With CCSD(T)//ωB97X-D3(BJ), we obtain for gaseous MoO2 (name: molybdenum dioxide) (remark: not checked against measurements) a vertical ionization energy of 8.55 eV, a vertical electron affinity of 1.73 eV, an adiabatic electron affinity of 2.07 eV and an anion vertical detachment energy of 2.27 eV.
With r²SCAN-D4//ωB97X-D3(BJ), we obtain for gaseous Si(OMe)3(O2CH) (name: (formato)trimethoxysilane) (remark: not checked against measurements) a vertical ionization energy of 9.56 eV and an adiabatic ionization energy of 9.19 eV.
With ωB97M-V//ωB97X-D3(BJ), we obtain for gaseous BrF4 (name: bromine tetrafluoride) (remark: not checked against measurements) a vertical ionization energy of 12.39 eV, an adiabatic ionization energy of 10.78 eV, a vertical electron affinity of 3.97 eV, an adiabatic electron affinity of 5.30 eV and an anion vertical detachment energy of 6.02 eV.
With B2GP-PLYP-D3(BJ)//ωB97X-D3(BJ), we obtain for gaseous BMe3(NCMe) (name: (acetonitrile)trimethylboron) (remark: not checked against measurements) a vertical ionization energy of 9.29 eV, an adiabatic ionization energy of 8.10 eV, an adiabatic electron affinity of 0.17 eV and an anion vertical detachment energy of 1.53 eV.
With r²SCAN-D4//ωB97X-D3(BJ), we obtain for gaseous Ge(CH2SiMe3)Cl3 (name: trichloro(trimethylsilylmethyl)germane) (remark: not checked against measurements) a vertical ionization energy of 9.78 eV, an adiabatic ionization energy of 9.29 eV, an adiabatic electron affinity of 1.43 eV and an anion vertical detachment energy of 3.16 eV.
Calculations on gaseous Ir(acac)2 (name: bis(acetylacetonato)iridium) with r²SCAN-D4//ωB97X-D3(BJ) (remark: not checked against measurements; an electronic state is unsure) yield a vertical ionization energy of 6.76 eV and an adiabatic ionization energy of 6.55 eV.
With ωB97M-V//ωB97X-D3(BJ), we obtain for gaseous AsMe2Ph (name: dimethyl(phenyl)arsine) (remark: not checked against measurements) a vertical ionization energy of 8.56 eV and an adiabatic ionization energy of 7.70 eV.
Calculations on gaseous B(OMe)3 (name: trimethoxyborane) with CCSD(T)//ωB97X-D3(BJ) (remark: not checked against measurements) yield a vertical ionization energy of 10.74 eV and an adiabatic ionization energy of 10.22 eV.
With PBE0-D3(BJ)//ωB97X-D3(BJ), we obtain for gaseous HfCl4(thf) (name: tetrachloro(tetrahydrofuran)hafnium) (remark: not checked against measurements) a vertical ionization energy of 10.27 eV, an adiabatic ionization energy of 9.44 eV, a vertical electron affinity of 0.26 eV, an adiabatic electron affinity of 0.58 eV and an anion vertical detachment energy of 1.40 eV.
Calculations on gaseous HfF4(C2H4) (name: (ethylene)tetrafluorohafnium) with ωB97M-V//ωB97X-D3(BJ) (remark: not checked against measurements) yield a vertical ionization energy of 11.71 eV, an adiabatic ionization energy (the cation is in loosely held pieces) of 10.19 eV, an adiabatic electron affinity of 1.17 eV and an anion vertical detachment energy of 2.69 eV.
Calculations on gaseous Fe(CO)2(NO) (name: dicarbonyl(nitrosyl)iron) with PBE0-D3(BJ)//ωB97X-D3(BJ) (remark: not checked against measurements) yield a vertical ionization energy of 7.79 eV, an adiabatic ionization energy of 7.28 eV and a vertical electron affinity of 1.47 eV.
With CCSD(T)//ωB97X-D3(BJ), we obtain for gaseous SnH2(NH2) (name: amidodihydridotin) (remark: not checked against measurements) a vertical ionization energy of 7.67 eV, an adiabatic ionization energy of 6.91 eV, a vertical electron affinity of 1.14 eV, an adiabatic electron affinity of 1.82 eV and an anion vertical detachment energy of 2.44 eV.
Calculations on gaseous GaMe(SMe) (name: (methanethiolato)(methyl)gallium) with CCSD(T)//ωB97X-D3(BJ) (remark: not checked against measurements) yield a vertical ionization energy of 7.35 eV, an adiabatic ionization energy of 6.42 eV, a vertical electron affinity of 1.20 eV, an adiabatic electron affinity of 1.68 eV and an anion vertical detachment energy of 2.02 eV.
With CCSD(T)//ωB97X-D3(BJ), we obtain for gaseous B(OH2) (name: aquaboron) (remark: not checked against measurements; the neutral has a lower form) a vertical ionization energy of 6.39 eV, an adiabatic ionization energy of 6.15 eV and an adiabatic electron affinity (the anion is in loosely held pieces) of 5.70 eV.
With B2GP-PLYP-D3(BJ)//ωB97X-D3(BJ), we obtain for gaseous SiCl3Br (name: bromotrichlorosilane) a vertical ionization energy of 11.26 eV and an adiabatic ionization energy of 10.80 eV.
Calculations on gaseous ZrOBr2 (name: dibromooxozirconium) with CCSD(T)//ωB97X-D3(BJ) (remark: not checked against measurements) yield a vertical ionization energy of 10.99 eV, an adiabatic ionization energy of 10.16 eV, a vertical electron affinity of 1.98 eV, an adiabatic electron affinity of 2.17 eV and an anion vertical detachment energy of 2.22 eV.
With ωB97M-V//ωB97X-D3(BJ), we obtain for gaseous ZnClBr (name: bromochlorozinc) a vertical ionization energy of 11.04 eV.
Calculations on gaseous B2H6 (name: diborane) with CCSD(T)//ωB97X-D3(BJ) yield a vertical ionization energy of 12.24 eV and an adiabatic ionization energy of 11.27 eV.
With PBE0-D3(BJ)//ωB97X-D3(BJ), we obtain for gaseous Mo(EtCp)(NO) (name: (ethylcyclopentadienyl)(nitrosyl)molybdenum) (remark: not checked against measurements; a ground state's spin is unsure) a vertical ionization energy of 6.44 eV, an adiabatic ionization energy of 6.17 eV, a vertical electron affinity of 1.04 eV and an adiabatic electron affinity of 1.24 eV.
Calculations on gaseous MoO2Cl(OH) (name: chloro(hydroxo)dioxomolybdenum) with B2GP-PLYP-D3(BJ)//ωB97X-D3(BJ) (remark: not checked against measurements; spin-contaminated) yield a vertical ionization energy of 12.23 eV.
Calculations on gaseous ZrCl2(OtBu) (name: (tert-butoxo)dichlorozirconium) with B2GP-PLYP-D3(BJ)//ωB97X-D3(BJ) (remark: not checked against measurements) yield a vertical ionization energy of 7.12 eV, an adiabatic ionization energy of 6.87 eV, a vertical electron affinity of 0.82 eV, an adiabatic electron affinity of 0.89 eV and an anion vertical detachment energy of 0.95 eV.
Calculations on gaseous GeCl3(OH) (name: trichloro(hydroxy)germane) with CCSD(T)//ωB97X-D3(BJ) (remark: not checked against measurements) yield a vertical ionization energy of 12.03 eV, an adiabatic ionization energy of 11.33 eV, a vertical electron affinity of 0.21 eV, an adiabatic electron affinity of 1.52 eV and an anion vertical detachment energy of 3.41 eV.
With ωB97M-V//ωB97X-D3(BJ), we obtain for gaseous W(vinyl)F5 (name: pentafluoro(vinyl)tungsten) (remark: not checked against measurements) a vertical ionization energy of 10.97 eV, an adiabatic ionization energy (the cation is rearranged) of 9.24 eV, a vertical electron affinity of 2.63 eV, an adiabatic electron affinity of 3.11 eV and an anion vertical detachment energy of 3.56 eV.
With B2GP-PLYP-D3(BJ)//ωB97X-D3(BJ), we obtain for gaseous SbCl3(NH3) (name: amminetrichloroantimony) (remark: not checked against measurements) a vertical ionization energy of 9.70 eV, an adiabatic ionization energy of 9.08 eV, an adiabatic electron affinity (the anion is in loosely held pieces) of 1.63 eV and an anion vertical detachment energy (the anion is in loosely held pieces) of 3.74 eV.